[PW6B95-D3(BJ)//ωB97X-D3(BJ)] GaF3···CH3OH precursor complex on the gas-phase protolysis pathway to Ga(CH3O)F2 + HF, singlet (remark: not checked against measurements): H − H(separated reactants) at 298 K = -115.2 kJ/mol
[r2SCAN-D4//ωB97X-D3(BJ)] reactant-side complex (gas-phase oxidative addition, RhCl(PF3) + CH4 → RhH(CH3)Cl(PF3)), triplet (remark: not checked against measurements; a structure keeps a stray imaginary mode): H − H(separated reactants) at 298 K = -16.2 kJ/mol
[PBE0-D3(BJ)//ωB97X-D3(BJ)] WO(C2H5)Cl3···Zn(C2H5)Cl product complex formed by gas-phase ligand exchange between WOCl4 and Zn(C2H5)2, singlet (remark: not checked against measurements): H − H(separated reactants) at 298 K = -126.0 kJ/mol
[PW6B95-D3(BJ)//ωB97X-D3(BJ)] MoCl4···(CH3)3CNH2 reactant complex on the gas-phase protonolysis pathway to Mo((CH3)3CNH)Cl3 + HCl, triplet (remark: not checked against measurements): H − H(separated reactants) at 298 K = -104.3 kJ/mol
[PW6B95-D3(BJ)//ωB97X-D3(BJ)] WCl4···SiCl(NH2)3 product complex formed from WCl5 and Si(NH2)3 in the gas phase, triplet; second reactant: a molecular model of a K centre, which is a threefold Si with an unpaired electron; surface modeled: silicon nitride (remark: not checked against measurements; strong spin-orbit coupling is left out): H − H(separated reactants) at 298 K = -337.6 kJ/mol
[PBE0-D3(BJ)//ωB97X-D3(BJ)] reactant complex of the gas-phase reaction HfCp2Cl2 + SiH3OH → Hf(OSiH3)CpCl2 + CpH, singlet; second reactant: a molecular model of a lone silanol, in its smallest model; surface modeled: silica (remark: not checked against measurements): H − H(separated reactants) at 298 K = -29.4 kJ/mol
[r2SCAN-D4//ωB97X-D3(BJ)] WCl4···SiCl4 product complex formed by gas-phase abstraction from WCl5 by SiCl3, triplet (remark: not checked against measurements; strong spin-orbit coupling is left out): H − H(separated reactants) at 298 K = -178.5 kJ/mol
[PBE0-D3(BJ)//ωB97X-D3(BJ)] WCl5···CH3CH(CH3)OH reactant complex on the gas-phase protonolysis pathway to W(CH3CH(CH3)O)Cl4 + HCl, doublet (remark: not checked against measurements; strong spin-orbit coupling is left out): H − H(separated reactants) at 298 K = -87.2 kJ/mol
[PBE0-D3(BJ)//ωB97X-D3(BJ)] gas-phase ligand-exchange intermediate (reactants MoO2Br2 + AlCl3, products MoO2BrCl + AlBrCl2), singlet, with both the old and the new bonds (remark: not checked against measurements): H − H(separated reactants) at 298 K = -48.2 kJ/mol
[ωB97M-V//ωB97X-D3(BJ)] gas-phase association complex of CH3C(O)OH and cyclo-(NHSiH2NHSiH2) preceding formation of CH3C(O)OSiH2NHSiH2NH2, singlet; second reactant: a molecular model of a silazane ring of two Si; surface modeled: silicon nitride (remark: not checked against measurements; a structure keeps a stray imaginary mode): H − H(separated reactants) at 298 K = -34.2 kJ/mol
[r2SCAN-D4//ωB97X-D3(BJ)] the reactant complex of the gas-phase reaction Mo(MeCp)(CO)2(NO) + C6H5OH → Mo(OC6H5)(CO)2(NO) + MeCpH, singlet; second reactant: a molecular model of a phenolic hydroxyl; surface modeled: an oxidised carbon mask, or a resist; MeCpH: 1-methylcyclopentadiene (remark: not checked against measurements): H − H(separated reactants) at 298 K = -32.8 kJ/mol
[r2SCAN-D4//ωB97X-D3(BJ)] reactant-side complex (gas-phase ligand exchange, MoO2I2 + AlCl3 → MoO2ClI + AlCl2I), singlet (remark: not checked against measurements): H − H(separated reactants) at 298 K = -98.8 kJ/mol